Computed values

We ran PBEsol on Al₃Ag₄ (I4mm) (+2.4% biaxial strain in the (001) plane) and found that its density of states within about 0.2 eV of the Fermi level is 0.402 states/eV per atom and its mean in-plane stress, positive in tension is 1.408 GPa.
When Co₂O₃ (Ia-3) is calculated with PBEsol+DMFT, the largest lasting moment of a d shell in the paramagnet is 1.675 μB, the largest instantaneous moment of a d shell is 2.123 μB and the mass enhancement of the quasiparticles is 4.703.
We ran rev-vdW-DF2 on SnGeS2Se2 (Cm) (-1% biaxial strain in the (100) plane) and found that its energy relative to the unstrained cell is 2.123 meV/atom and its mean in-plane stress, positive in tension is -1.445 GPa.
When PdCoZr₄P₂ (Pm) is calculated with PET-OMat-S (machine-learned potential), the volume is 17.5 Å³ per atom.